Calculated properties

When AuCuPd$_{4}$Sn$_{2}$ in Pmmm is calculated with PBEsol, the lowest zone-centre optic mode frequency (negative when imaginary) is 55.48 cm^-1.